Computed values

Cl-terminated Si(001)-(2×1) except at the reaction site, reaction C2H2(g) → C2H2* (addition to dangling bonds; one C atom bonds to each site) at the two atoms of one dimer (bare Ge and bare Ge), lateral cell area of 2.36 nm² / r²SCAN+rVV10 / TS bond distance C-Ge, shorter of the two bonds formed in the reaction: 2.10 Å / TS bond distance C-Ge, longer of the two bonds formed in the reaction: 2.97 Å / lower bound on the magnitude of the imaginary frequency at the transition state: 194 cm-1